PBEsol gives a neutral boron vacancy (V_B) (site 4 of 6) in Na3B20 [Cmmm, no. 65] (46-site supercell, μ_B at the B-rich limit) an E_form of 3.44 eV.

TM predicts that a neutral silver vacancy (V_Ag) in AgKF4 [I4/mcm, no. 140] (24-atom cell, μi = μi(pure element)) (remark: doubtful: it includes the strain energy of another functional's geometry) has an E_form of 5.97 eV.

MACE-MPA-0 (machine-learned potential) gives a neutral yttrium vacancy (V_Y) in FeYC [P4_2/mmc, no. 131] (24-atom cell, μi = μi(pure element)) an E_form of 4.18 eV.

r2SCAN gives a neutral cadmium self-interstitial (Cd_i) in Cd2MgSe3 [Cm, no. 8] (24-atom cell, μi = μi(pure element)) an E_form of 2.82 eV.

WC predicts that a neutral potassium vacancy (V_K) in sylvite (KCl) (32-site supercell, μ_K at the K-rich limit) (remark: doubtful: it includes the strain energy of another functional's geometry) has an E_form of 5.29 eV.

r2SCAN predicts that a neutral gallium vacancy (V_Ga) (site 3 of 3) in Ga4Ni3IrY2 [P-4m2, no. 115] (30-atom cell, μi = μi(pure element)) (remark: doubtful: it includes the strain energy of another functional's geometry) has an E_form of 2.00 eV.

PET-OMAD-S (machine-learned potential) gives a neutral W vacancy (site 2 of 2) in TiWN2 [P3m1] (32-atom cell, from the pure elements) an E_form of 1.18 eV.

SCAN predicts that a neutral Zr vacancy in Zr2Ge3SiN8 [Imm2] (28-atom cell, from the pure elements) (remark: doubtful: it includes the strain energy of another functional's geometry) has an E_form of 10.77 eV.

SevenNet-l3i5 (machine-learned potential) predicts that a neutral tungsten vacancy (Vac_W) in WV6Ge [Pm-3, no. 200] (32-atom cell, μi = μi(pure element)) has an E_form of 2.19 eV.

r2SCAN predicts that a neutral Al-on-Ni antisite (6-fold site) in Ni2CuAl5 [R3m] (32-atom cell, from the pure elements) has an E_form of 1.17 eV.

SevenNet-l3i5 (machine-learned potential) gives a neutral strontium vacancy (V_Sr) in ordered SrZr0.5Ti0.5O3 [I4/m, no. 87] (30-atom cell, μi = μi(pure element)) an E_form of 8.25 eV.

HSE06 gives a neutral tungsten self-interstitial (W_i) in WTa3C3 [R3m, no. 160] (28-atom cell, μi = μi(pure element)) (remark: doubtful: it includes the strain energy of another functional's geometry) an E_form of 9.74 eV.

SevenNet-0 (machine-learned potential) gives a neutral iridium vacancy (V_Ir) in CoIr4 [C2/m, no. 12] (30-site supercell, μ_Co at the Co-rich limit) an E_form of 1.63 eV.

SCAN+rVV10 gives a neutral As interstitial in In4PAs2Sb [I-4] (32-atom cell, from the pure elements) (remark: doubtful: it includes the strain energy of another functional's geometry) an E_form of 2.38 eV.

r2SCAN predicts that a neutral As vacancy (site 2 of 2) in Y4As3Te [P63/mmc] (48-atom cell, from the pure elements) has an E_form of 4.47 eV.

HSE06 predicts that a neutral boron vacancy (V_B) in Ga4BAs4Sb [R3m, no. 160] (40-atom cell, μi = μi(pure element)) (remark: doubtful: it includes the strain energy of another functional's geometry) has an E_form of 0.37 eV.

vdW-DF2 gives a neutral copper antisite on the palladium site (Cu_Pd) (site 1 of 2) in Cu5Pd4Rh [P4/mmm, no. 123] (40-atom cell, μi = μi(pure element)) (remark: doubtful: it includes the strain energy of another functional's geometry) an E_form of -0.39 eV.

HSE06 gives a neutral niobium antisite on the tantalum site (Nb_Ta) (site 2 of 4) in MoNb2Ta5C8 [C2/m, no. 12] (32-atom cell, μi = μi(pure element)) (remark: doubtful: it includes the strain energy of another functional's geometry) an E_form of 0.04 eV.

r2SCAN gives a neutral arsenic antisite on the magnesium site (As_Mg) (12-fold site) in Pd4MgAs2 [P1, no. 1] (28-atom cell, μi = μi(pure element)) an E_form of 1.32 eV.

PBEsol predicts that a neutral copper antisite on the aluminum site (Cu_Al) in Al2CuCr [P4/mmm, no. 123] (32-atom cell, μi = μi(pure element)) has an E_form of 0.65 eV.

HSE06 predicts that a neutral gold antisite on the silver site (Au_Ag) in AgAu2Te4 [C2/c, no. 15] (28-atom cell, μi = μi(pure element)) (remark: doubtful: it includes the strain energy of another functional's geometry) has an E_form of -0.10 eV.

PET-OMAD-S (machine-learned potential) gives a neutral N vacancy (site 4 of 5) in Hf8CN7 [P2/m] (32-atom cell, from the pure elements) an E_form of 3.51 eV.

SevenNet-l3i5 (machine-learned potential) predicts that neutral copper in an interstitial position (Cu_i) in ordered Ga0.6Al0.4P0.6Sb0.4 [Cm, no. 8] (30-atom cell, μi = μi(pure element)) has an E_form of 1.06 eV.

MACE-MPA-0 (machine-learned potential) predicts that a neutral antimony vacancy (V_Sb) (site 1 of 3) in ordered AlP0.4Sb0.6 [R3m, no. 160] (70-atom cell, μi = μi(pure element)) has an E_form of 2.20 eV.

SG4 predicts that a neutral Mo-on-Nb antisite in ZrNbMoN3 [P-3m1] (48-atom cell, from the pure elements) (remark: doubtful: it includes the strain energy of another functional's geometry) has an E_form of 1.86 eV.

LDA predicts that a neutral selenium antisite on the tellurium site (Se_Te) (site 3 of 5) in Zn5CdSeTe5 [P3m1, no. 156] (36-atom cell, μi = μi(pure element)) (remark: doubtful: it includes the strain energy of another functional's geometry) has an E_form of -0.21 eV.

r2SCAN+D3(BJ) gives a neutral sulfur antisite on the tellurium site (S_Te) in SnVS3Te [P3m1, no. 156] (24-atom cell, μi = μi(pure element)) an E_form of -0.69 eV.

PBEsol gives a neutral germanium vacancy (V_Ge) (next to 5 Ge and 5 Mo) in ordered MoSi0.5Ge1.5 [Cm, no. 8] (36-atom cell, μi = μi(pure element)) an E_form of 2.06 eV.

rMS-RPBEl predicts that a neutral gold antisite on the scandium site (Au_Sc) (14-fold site) in Au2Sc3Mg [P4/mmm, no. 123] (54-atom cell, μi = μi(pure element)) (remark: doubtful: it includes the strain energy of another functional's geometry) has an E_form of 0.33 eV.

HSE06 predicts that a neutral potassium self-interstitial (K_i) in Na2KSbCl6 [R3, no. 146] (30-atom cell, μi = μi(pure element)) (remark: doubtful: it includes the strain energy of another functional's geometry) has an E_form of -0.50 eV.

PBEsol gives a neutral magnesium vacancy (V_Mg) (next to 4 Ga and 8 Mg) in SnGaMg6 [P4/mmm, no. 123] (32-atom cell, μi = μi(pure element)) an E_form of 0.63 eV.

LDA predicts that a neutral sulfur antisite on the selenium site (S_Se) (site 2 of 4) in Ge6SSe4Te [P3m1, no. 156] (36-atom cell, μi = μi(pure element)) (remark: doubtful: it includes the strain energy of another functional's geometry) has an E_form of -0.27 eV.